Simulation summary

[r2SCAN+rVV10] LaPtCl (lanthanum platinum chloride) (space group #166): effective mass of electrons = 3.90 m_e
[DFT (r2SCAN)] intermetallic Ca5ScIn6 (space group #71) (remark: metallic, and in good metals electrons carry most of the heat): Pugh ratio (K/G) = 1.78, longitudinal sound velocity = 3.93 km/s, speed of sound (transverse waves) = 2.23 km/s, average sound speed v_avg = 2.48 km/s, Debye temp. = 246 K, minimal lattice thermal conductivity (k_min) = 0.52 W/(m·K)
[hybrid DFT (HSE06)] NaSrTbCl6 (sodium strontium terbium chloride) (space group #163) (remark: 4f levels left out): computed bandgap energy = 6.58 eV
[DFT (r2SCAN)] intermetallic Y3Co8Ni (space group #166): formation enthalpy = -0.11 eV/atom
[DFT (r2SCAN)] ZrMoP (zirconium molybdenum phosphide) (space group #62): CIE 1976 lightness = 76, a* = -3, b* value = 0.00, colour coordinate C* (CIELAB) = 3
[DFT (r2SCAN)] Mg3AuGa3Ge2 (space group P-62m): mean Mg Bader volume = 6.6 Å3, mean Au Bader volume = 28.1 Å3, mean Ga Bader volume = 18.2 Å3, mean Ge Bader volume = 30.8 Å3
[r2SCAN+U] Hg2Mn2SF6 (space group #227): bulk modulus B_0 = 90 GPa
[DFT (r2SCAN)] Ti6IrC4 (titanium iridium carbide) (space group #63): ⟨ε_2^inter⟩ (800–2500 nm) = 42
[DFT (r2SCAN)] intermetallic Rh3Cu (space group #12): cell volume per atom = 13.3 Å3/atom
[r2SCAN+rVV10] CsTlHgCl6 (cesium thallium mercury chloride) (space group #149): effective mass of electrons = 1.30 m_e
[r2SCAN+rVV10] Ba3SrS (barium strontium sulfide) (space group #221): rigidity modulus = 10.4 GPa, E-modulus = 26.1 GPa, ν = 0.26, theoretical density = 3.46 g/cm3, hydrostatic bulk modulus = 18.2 GPa, elastic anisotropy index Aᵁ = 0.03
[DFT (r2SCAN)] SrCa5Pd6 (space group Immm): elastic stiffness constant C44 = 23.5 GPa, elastic stiffness constant C55 = 19.6 GPa, elastic stiffness constant C66 = 23.9 GPa
[r2SCAN+rVV10] ordered TaTe1.5Se0.5 (space group #187): mean Ta Bader volume = 15.6 Å3, mean Te Bader volume = 32.5 Å3, mean Se Bader volume = 28.7 Å3
[DFT (r2SCAN)] Sc5In2Si2 (space group Cmce): mean Sc Bader volume = 12.7 Å3, mean In Bader volume = 36.1 Å3, mean Si Bader volume = 28.1 Å3
[r2SCAN+rVV10] Ag(XeF2)2(PF6) (space group #140): computed E_g^dir (with SOC) = 1.80 eV
[DFT (r2SCAN)] Ba3Al4O9 (barium aluminum oxide) (space group #2): bulk modulus B_0 = 84 GPa
[DFT (r2SCAN)] intermetallic PdPtGa2 (space group #4): free-carrier plasma energy without interband screening = 3.71 eV, minimum Drude plasma frequency over polarization directions = 3.51 eV, energy of the lowest plasmon mode = 17.69 eV, solar absorptance of an opaque sample = 45 %, luminous transmittance of a 10 nm thick film = 18 %, width of the energy range where the principal components of Re ε differ in sign = 0.00 eV
[r2SCAN+rVV10] K12O3SI4 (space group Im-3m): formation enthalpy = -1.41 eV/atom
[DFT (r2SCAN)] intermetallic Mn24Al5 (space group #217): Mn 3d orbital occupancy per atom = 5.7, occupied Mn 3d band centre relative to E_F = -2.96 eV, Al 3p orbital occupancy per atom = 2.8, occupied Al 3p band centre relative to E_F = -3.74 eV
[DFT (r2SCAN)] LiBi3O4Br2 (space group Amm2): elastic stiffness constant C44 = 15.3 GPa, elastic stiffness constant C55 = 13.2 GPa, elastic stiffness constant C66 = 22.7 GPa
[hybrid DFT (HSE06)] SrCo2(AsO4)2 (space group #148): computed minimum vertical gap between the valence and conduction bands = 4.17 eV
[r2SCAN+rVV10] C4H12O14P2Zn (space group #2): rigidity modulus = 17.3 GPa, E-modulus = 43.3 GPa, ν = 0.25, theoretical density = 2.27 g/cm3, hydrostatic bulk modulus = 27.5 GPa, elastic anisotropy index Aᵁ = 1.4
[r2SCAN+rVV10] Cs2KPb2Cl7 (cesium potassium lead chloride) (space group #139): in-plane (ab) electron effective mass = 0.30 m_e, electron effective mass along c = 6.3 m_e
[r2SCAN+U] FeClO2 (space group #13): formation enthalpy = -0.84 eV/atom